DFT results

Q: What does PBEsol give for Rh3 cluster adsorbed on Si(111) with 1 ML H (H to top Si atom ratio of 1:1) (lowest-energy isomer located, incl. any surface reaction) (remark: the same calculation in r2SCAN+rVV10 missed its lab check; an atom lies within the surface; the lowest form lies wholly beneath the top layer; it reacts with the surface, and a lower structure may well be missing)?
A: The excess energy per atom relative to the bulk metal is 0.20 eV.

Q: What does PBEsol give for Ni_4 on clean RuO2(110) (lowest-energy structure found, unreacted with the surface) (remark: the same calculation in r2SCAN+rVV10 missed its lab check; the program warned about an electronic state; the slab's magnetism may be an artefact)?
A: The excess energy per atom relative to the bulk metal is 1.08 eV and the energy released per atom on forming the adsorbed cluster from free gas-phase atoms (positive if exothermic) is 4.38 eV.

Task: estimate the rev-vdW-DF2 result for Ti_3 supported on hydroxylated α-Al2O3 (0001) with 15.3 bridging OH/nm² (lowest-energy isomer located, incl. any surface reaction) (remark: the same calculation in r2SCAN+rVV10 missed its lab check; it reacts with the surface, and a lower structure may well be missing).
Answer: excess energy per atom relative to the bulk metal -0.17 eV

Task: estimate the rev-vdW-DF2 result for a 3-atom Re cluster on monolayer 1T-SnS2 (lowest form found, including any reaction with the surface) (remark: the same calculation in r2SCAN+rVV10 missed its lab check; it reacts with the surface, and a lower structure may well be missing).
Answer: excess energy per atom relative to the bulk metal 1.25 eV and energy released per atom on forming the adsorbed cluster from free gas-phase atoms (positive if exothermic) 6.83 eV

Q: What does rev-vdW-DF2 give for Fe_2/ML-MoTe2 (ML = monolayer) (lowest-energy structure found, unreacted with the surface) (remark: the same calculation in r2SCAN+rVV10 missed its lab check; an atom lies within the surface; rests on an intact structure that is metastable against reacting with the surface)?
A: The excess energy per atom relative to the bulk metal is 2.33 eV and the energy released per atom on forming the adsorbed cluster from free gas-phase atoms (positive if exothermic) is 2.70 eV.

Q: What does rev-vdW-DF2 give for cluster of 3 Fe atoms on freestanding single-layer MoS2 with one S vacancy per 16 top-layer S sites (lowest-energy structure found, unreacted with the surface) (remark: the same calculation in r2SCAN+rVV10 missed its lab check; rests on an intact structure that is metastable against reacting with the surface)?
A: The excess energy per atom relative to the bulk metal is 1.50 eV and the energy released per atom on forming the adsorbed cluster from free gas-phase atoms (positive if exothermic) is 3.54 eV.

Task: estimate the rev-vdW-DF2 result for a 6-atom Co cluster on bare monoclinic ZrO2(-111) (lowest form found, unreacted with the surface) (remark: the same calculation in r2SCAN+rVV10 missed its lab check).
Answer: excess energy per atom relative to the bulk metal 1.72 eV, energy released per atom on forming the adsorbed cluster from free gas-phase atoms (positive if exothermic) 3.45 eV, splitting energy into 4-atom + 2-atom adsorbed clusters 2.18 eV and splitting energy into 3-atom + 3-atom adsorbed clusters 2.16 eV

Q: What does r²SCAN+rVV10 give for the Re_2 cluster on α-cristobalite SiO2(101) (2.4 OSiMe3/nm², 2.4 OH/nm²) (lowest-energy structure found, unreacted with the surface) (remark: this method missed its lab check; may include a change of the surface itself; an atom lies within the surface; rests on an intact structure that is metastable against reacting with the surface)?
A: The excess energy per atom relative to the bulk metal is 5.70 eV and the energy released per atom on forming the adsorbed cluster from free gas-phase atoms (positive if exothermic) is 2.26 eV.

Q: What does rev-vdW-DF2 give for Pd_2 on clean InP(110) (lowest-energy isomer located, incl. any surface reaction) (remark: the same calculation in r2SCAN+rVV10 missed its lab check; an atom lies within the surface; it reacts with the surface, and a lower structure may well be missing)?
A: The excess energy per atom relative to the bulk metal is 0.35 eV and the energy released per atom on forming the adsorbed cluster from free gas-phase atoms (positive if exothermic) is 3.68 eV.

Task: estimate the rev-vdW-DF2 result for Nb_6/ML-WS2 (ML = monolayer) (lowest-energy structure found, unreacted with the surface) (remark: the same calculation in r2SCAN+rVV10 missed its lab check).
Answer: excess energy per atom relative to the bulk metal 2.21 eV, splitting energy into 4-atom + 2-atom adsorbed clusters 4.46 eV and splitting energy into 3-atom + 3-atom adsorbed clusters 4.16 eV

Task: estimate the RPBE result for a 5-atom Pd cluster on bare TaC(100) (lowest form found, unreacted with the surface) (remark: the same calculation in r2SCAN+rVV10 missed its lab check; this method wrongly makes the bulk metal magnetic).
Answer: excess energy per atom relative to the bulk metal 0.07 eV

Task: estimate the r²SCAN+rVV10 result for Pd_3 on clean RuAl(110) (lowest-energy structure found, unreacted with the surface) (remark: this method missed its lab check; the program warned about an electronic state; the slab's magnetism may be an artefact; this method wrongly makes the bulk metal magnetic).
Answer: excess energy per atom relative to the bulk metal 0.06 eV